DFT results

crystal & system & functional & Hirshfeld charge on the Cu atom [e] & Hirshfeld charge on each acetylacetonato ligand [e] \\
\hline
gaseous Cu(acac)2⁻ & singlet, anion of: bis(acetylacetonato)copper & ωB97X-D3(BJ) & 0.34 & -0.67 \\